Q: What does DFT-LDA give for rs-BaO (16-f.u. supercell, 2 Ba replaced with Mg) (one quasi-random cell, stress-free) (remark: not checked against measurements)?
A: The energy relative to 0.875 rock-salt BaO + 0.125 rock-salt MgO is 187.1 meV per formula unit.